Compound, Case, Method, Remark, Energy of mixing from HfPt2S6 and HfZr2S6 as such sheets [meV/atom]
hafnium zirconium platinum sulfide (HfZrPtS₆), atomically thin sheet, PBE, doubtful: the cell and its end members may not have kept one structure, 42.83